{"compound": "O vacancy near the interface of amorphous Al2O3 on monolayer MoS2", "system": "a-Al2O3 side, 4.4 Å from interface 1, site with 3 Al nearest neighbors", "method": "HISS", "remark": "one site in one model; one charge is only metastable; not converged with the cell's size; the same calculation in HSE06 missed its lab check", "transition level above valence band of monolayer MoS2 (+1/0) [eV]": 2.69}
{"compound": "aqueous reaction SiF3-N(SiH3)2 + F⁻ (Si–N cleavage, SiN_x cluster model)", "system": "no added explicit water, 1 mol L⁻¹ etchant, associative reaction path", "method": "ωB97M-V/C-PCM//B3LYP-D4", "remark": "this method missed its lab check; the change with temperature is unreliable; rough, as its top isn't a saddle; with so few waters the barrier may be far off; ωB97M-V's Si-N barriers are far below those from measured etch rates", "log10 of the Eyring rate per bond in s⁻¹ (80 °C, 1 mol/L of etchant)": -11.3}
{"compound": "Al3Sc", "space_group": "Pm-3m", "system": "randomly placed S atoms on Al sites, 2.9 per 100 lattice sites, or 4% of the Al sites, atoms at rest, averaged over directions", "method": "LDA + Kubo-Greenwood on PBEsol geometries", "residual resistivity [μΩ cm]": 39.4, "residual resistivity per defect concentration [μΩ cm per % of sites]": 14}
{"compound": "α-quartz GeO2", "space_group": "P3_121, no. 152", "system": "fluorine on the oxygen site (FO), net magnetization 0 μB (q = +1), 1 μB (q = 0)", "method": "HISS", "remark": "one charge is never the lowest (negative U); such values missed their lab check", "vertical photoionization energy (electron release from charge 0) [eV]": 4.09, "vertical emission energy if radiative (hole capture at charge 0) [eV]": 2.83}
{"compound": "Si dangling bond (backed by two Si and one O) with added O near the interface of HfSiO4 on Si(001)", "system": "at a depth of 0.6 Å in Si, measured from interface 2 between its lower (001) face and HfSiO4", "method": "HSE06 hybrid DFT", "remark": "one site in one model; the site was built around H, so may be tight; a lower structure may be missing; the passivant also bonds to other atoms; includes a wider rearrangement of the stack; not checked against measurements", "passivation reaction energy (negative if exothermic) exchanging atoms with O2 molecules (Fermi level at mid-gap of Si) [eV]": -4.91, "passivation reaction energy (negative if exothermic) from H2O, releasing H2 (Fermi level at mid-gap of Si) [eV]": -2.30}
{"compound": "a-SiO2 (4.1 OH/nm²)", "system": "reaction O-H* + SiMe2Cl2 → O-SiMe2Cl* + HCl (first ligand exchange), calculated in a cell of 1.45 square nanometers", "method": "r²SCAN+rVV10", "remark": "not checked against measurements; one patch of a glass that a learned potential made", "adsorption energy before reaction (negative if bound) [eV]": -0.79, "reaction energy (from the separated reactants to the separated products) [eV]": -0.33, "reaction energy (from the separated reactants to the separated products, at the best site found) [eV]": -0.60, "reaction energy (from the separated reactants to the adsorbed products, before desorption) [eV]": -0.68, "desorption energy of the gaseous product [eV]": 0.35}
{"compound": "the aqueous cleavage of the Si-N bond of Si(OSi(OH)3)(OH)2-NHSiH3 (a cluster model of nitride with silica on it) by HF with H3PO4", "system": "3 further explicit waters, etchant at 1 mol/L, its parts already together, associative path", "method": "ωB97M-V/SMD//B3LYP-D4", "remark": "this method missed its lab check; ωB97M-V's Si-N barriers are far below those from measured etch rates", "gas-phase electronic part of the Gibbs energy barrier at 25 °C [kJ/mol]": -100.2, "continuum solvation part of the Gibbs energy barrier at 25 °C [kJ/mol]": 39.6, "zero-point part of the Gibbs energy barrier at 25 °C [kJ/mol]": 19.6, "thermal enthalpy part of the Gibbs energy barrier at 25 °C [kJ/mol]": -6.2, "entropic (-TΔS) part of the Gibbs energy barrier at 25 °C [kJ/mol]": 71.3}
{"compound": "bare (110) face of GaAs", "system": "surface As atom (bonded to 3 Ga, and to Al of the adsorbate; 0.2 Å below the adsorbate-free surface's top heavy atom) beside intact adsorbed AlMe2(OiPr), coverage = 0.74/nm2", "method": "r²SCAN ΔSCF on r²SCAN+rVV10 geometries", "remark": "its lab check passed, but had no case like this; its calibration, in a metal, may not carry over", "core-level As 3d5/2 binding energy (from the vacuum level of the adsorbate-free surface, calibrated to one measured line) [eV]": 45.82}